Q: What does r2SCAN give for AuZn4Zr5 [No. 123] (remark: metallic, and in good metals electrons carry most of the heat)?
A: The bulk/shear modulus ratio is 2.84, the longitudinal sound velocity v_L is 4.64 km/s, the transverse acoustic velocity is 2.27 km/s, the average sound speed v_avg is 2.55 km/s, the Θ_D is 286 K and the glass limit of κ_lat is 0.73 W/mK.

Q: What does r2SCAN give for RhV3S6 [P-1]?
A: The DOS(E_F) is 0.059 per eV per atom.

Q: What does r2SCAN give for Al5SbSr5 [No. 187]?
A: The absorption cross section per particle volume (C_abs/V) for a small sphere immersed in water, 400 to 700 nm is 16 μm²/μm³ and the absorption cross section per particle volume (C_abs/V) for a small sphere immersed in water, 700 to 1350 nm is 4.1 μm²/μm³.

Task: estimate the r2SCAN result for CoNi2Ta [No. 123].
Answer: distance between nearest nickel atoms 2.52 Å and shortest Ta–Co distance 2.52 Å

Task: estimate the r2SCAN+rVV10 result for AsNSr3 [No. 74].
Answer: shortest Sr–N distance 2.56 Å and shortest Sr–As distance 3.15 Å

Q: What does r2SCAN give for Sc3CS2 [C2/m]?
A: The unscreened free-carrier plasma energy ħω_p is 4.00 eV, the lowest principal unscreened plasma frequency is 3.42 eV, the lowest plasmon energy is 1.42 eV, the width Δ(ħω) of the transparency band above the plasmon is 0.00 eV, the solar absorptance of an opaque sample is 62 % and the VLT (10 nm film) is 58 %.

Task: estimate the r2SCAN result for AlNbTi4 [No. 63].
Answer: magnetic moment per atom 0.00 μB per atom

Q: What does r2SCAN give for AlLaMg [No. 189]?
A: The ε_2 at 0.5 eV excluding the intraband (Drude) term is 41, the ε_2 at 0.75 eV excluding the intraband (Drude) term is 39, the ε_2 at 1 eV excluding the intraband (Drude) term is 45, the ε_2 at 1.25 eV excluding the intraband (Drude) term is 39, the ε_2 at 1.5 eV excluding the intraband (Drude) term is 40 and the ε_2 at 2 eV excluding the intraband (Drude) term is 24.

Q: What does r2SCAN give for HfMnSi [No. 139]?
A: The highest spin moment in any atom-centred sphere is 2.49 Bohr magnetons and the energy by which the best altermagnetic configuration is favored over the best non-altermagnetic one is -18 meV per magnetic atom.

Q: What does r2SCAN+rVV10 shifted to the HSE06 gap give for BaGa2Te4 [Cccm]?
A: The calculated absorption onset relative to the band gap is 1.19 eV, the direct absorption onset at α = 10 μm⁻¹ is 2.62 eV, the direct contribution to the absorption coefficient at 589 nm is 0.13 per μm and the maximum theoretical PV efficiency for a 0.5-micrometer-thick absorber (direct absorption only) is 7.6 %.

Task: estimate the r2SCAN result for CaIrNP [No. 129].
Answer: DOS at E_F with SOC 0.16 per eV per atom and binding energy per atom relative to free atoms (SOC included) 5.30 eV per atom

Q: What does r2SCAN give for CIN3Y2 [No. 65]?
A: The m_e* is 0.68 m0.